DFT results

formula, case, theory, remark, result
H2O2-induced oxidation in water of the In–P linkage in an In(OH)2(H2O)–PH2 cluster representing InP, "3 additional explicit water molecules, 1 M etchant, stepwise oxidation", ωB97M-V/SMD//B3LYP-D4, "this method missed its lab check; probably too high, as this functional overestimates saddles with a long O-O bond; the metal has fewer neighbors than in many solids, so may react far more easily than its film; the metal may hold too few waters; ωB97M-V's barriers on metals are below measured ones", activation free energy at 25 °C (largest rise from the reactants or any earlier minimum) 127.6 kJ mol⁻¹; decadic logarithm of the Eyring–Polanyi rate per bond in s⁻¹ at 25 °C with etchant at 1 mol dm⁻³ -9.6
"the aqueous cleavage of the Si-N bond of SiF-NH at a corner of the cage Si4(NH)6, whose other corners bear H (a cluster model of silicon nitride) by H3PO4", "3 further explicit waters, etchant at 1 mol/L, an alternative to the lowest path found, associative path", r2SCAN-D4/SMD//B3LYP-D4, this method missed its lab check; ωB97M-V's Si-N barriers are far below those from measured etch rates, activation free energy at 25 °C (largest rise from the reactants or any earlier minimum) 23.2 kJ mol⁻¹
aqueous cleavage of the Hf-O bond of Hf(OH)3-OZr(OH)3 (a cluster model of doped or mixed HfO2) by HF with H3O⁺, "3 extra explicit H2O, [preassociated etchant] = 1 M, via initial coordination of the entering group to the metal", PBE0-D3(BJ)/SMD//B3LYP-D4, "this method missed its lab check; another path, with a much lower barrier, may be taken instead; the metal has fewer neighbors than in many solids, so may react far more easily than its film; the metal may hold too few waters; ωB97M-V's barriers on metals are below measured ones; forms with a further bridge, which can be much lower, were left out", activation free energy at 25 °C (largest rise from the reactants or any earlier minimum) 63.6 kJ mol⁻¹; base-10 logarithm of the per-bond Eyring rate in s⁻¹ at 25 °C and a pre-associated etchant concentration of 1 mol L⁻¹ 1.6
the aqueous cleavage of the Si-N bond of Si(CH3)(NH2)2-NHSiH3 (a cluster model of SiCN) by F⁻, "3 further explicit waters, etchant at 1 mol/L, associative path", LC-ωPBE-D3(BJ)/SMD//B3LYP-D4, this method missed its lab check; ωB97M-V's Si-N barriers are far below those from measured etch rates, activation free energy at 25 °C (largest rise from the reactants or any earlier minimum) 94.3 kJ mol⁻¹; decadic logarithm of the Eyring–Polanyi rate per bond in s⁻¹ at 25 °C with etchant at 1 mol dm⁻³ -3.7
Si-Si bond cleavage in Si(SiH3)2(OH)-SiH3 (a cluster model of silicon) by HF in aqueous solution, "plus 2 explicit H2O, etchant conc. 1 M, proceeding associatively", ωB97M-V/SMD//B3LYP-D4, this method missed its lab check, "activation free energy at 25 °C (largest rise from the reactants or any earlier minimum) 105.9 kJ mol⁻¹; decadic logarithm of the Eyring–Polanyi rate per bond in s⁻¹ at 25 °C with etchant at 1 mol dm⁻³ -5.8; log10 of the bimolecular Eyring rate constant per bond (L mol⁻¹ s⁻¹, 25 °C, dilute limit) -5.8"
H3PO4-assisted hydrolysis of the Si–N bond in the silicon nitride cluster model Si(NHSiH3)2(OH)-NHSiH3 in aqueous solution, "3 added explicit waters, c(etchant) = 1 mol/L, associative path instead of the lowest path located", r2SCAN-D4/SMD//B3LYP-D4, this method missed its lab check; ωB97M-V's Si-N barriers are far below those from measured etch rates, activation free energy at 25 °C (largest rise from the reactants or any earlier minimum) 62.5 kJ mol⁻¹
wet-etch step in which aqueous HF cleaves the Ge-Ge bond of the Ge(GeH3)(SiH3)(OH)-GeH3 cluster representing SiGe, "with 3 extra explicit water molecules and 1 M etchant, via a direct route with no adduct, other than the lowest route identified", LC-ωPBE-D3(BJ)/SMD//B3LYP-D4, "this method missed its lab check; rough, as a constrained structure stands in for a saddle; ωB97M-V's barriers for Ge and SiGe are far above those from measured etch rates", activation free energy at 25 °C (largest rise from the reactants or any earlier minimum) 155.8 kJ mol⁻¹
the aqueous oxidation of the Si-Ge bond of Si(GeH3)2(OH)-GeH3 (a cluster model of SiGe) by H2O2, "3 further explicit waters, etchant at 1 mol/L, multistep oxidation", LC-ωPBE-D3(BJ)/SMD//B3LYP-D4, this method missed its lab check; ωB97M-V's barriers for Ge and SiGe are far above those from measured etch rates, activation free energy at 25 °C (largest rise from the reactants or any earlier minimum) 110.1 kJ mol⁻¹; decadic logarithm of the Eyring–Polanyi rate per bond in s⁻¹ at 25 °C with etchant at 1 mol dm⁻³ -6.5
the aqueous cleavage of the Si-O bond of SiF3-OSi(NH2)3 (a cluster model of silicon oxynitride) by HF2⁻, "3 further explicit waters, etchant at 1 mol/L, a second alternative to the lowest path found, associative path", ωB97M-V/SMD//B3LYP-D4, "this method missed its lab check; rough, as a constrained structure stands in for a saddle", activation free energy at 25 °C (largest rise from the reactants or any earlier minimum) 64.3 kJ mol⁻¹
NH3-assisted oxidation by H2O2 in water of the Si-Ge bond in a SiH2(GeH3)-GeH3 cluster representing SiGe, "3 extra explicit H2O, preassociated etchant at 1 mol/L, multistep oxidation", PBE0-D3(BJ)/SMD//B3LYP-D4, this method missed its lab check; ωB97M-V's barriers for Ge and SiGe are far above those from measured etch rates, activation free energy at 25 °C (largest rise from the reactants or any earlier minimum) 81.2 kJ mol⁻¹; base-10 logarithm of the per-bond Eyring rate in s⁻¹ at 25 °C and a pre-associated etchant concentration of 1 mol L⁻¹ -1.4
"aqueous Al(OH)2(H2O)-OAl(OH)2(H2O) + NH3 reaction (Al–O cleavage, Al2O3 cluster model)", "plus 3 explicit H2O, etchant conc. 1 M, route beginning with attachment of the incoming group to the metal", ωB97M-V/SMD//B3LYP-D4, "this method missed its lab check; the metal has fewer neighbors than in many solids, so may react far more easily than its film; the metal may hold too few waters; ωB97M-V's barriers on metals are below measured ones; forms with a further bridge, which can be much lower, were left out", activation free energy at 25 °C (largest rise from the reactants or any earlier minimum) 49.9 kJ mol⁻¹; decadic logarithm of the Eyring–Polanyi rate per bond in s⁻¹ at 25 °C with etchant at 1 mol dm⁻³ 4.1
Si-O scission by OH⁻(aq) in Si(OH)3-OGa(OH)2(H2O) (Ga silicate cluster), "plus 3 explicit H2O, etchant conc. 1 M, proceeding associatively", PBE0-D3(BJ)/SMD//B3LYP-D4, "this method missed its lab check; the metal has fewer neighbors than in many solids, so may react far more easily than its film; the metal may hold too few waters; forms with a further bridge, which can be much lower, were left out", activation free energy at 25 °C (largest rise from the reactants or any earlier minimum) 102.8 kJ mol⁻¹; decadic logarithm of the Eyring–Polanyi rate per bond in s⁻¹ at 25 °C with etchant at 1 mol dm⁻³ -5.2